First-principles data

formula, space group, theory, remark, formation energy referenced to the C2/m phases of Ca2HfBiO6 and Sr2HfBiO6 [meV per atom]
BiCaHfO6Sr, #8, optPBE-vdW, doubtful: it includes the strain energy of another functional's geometry, 3.807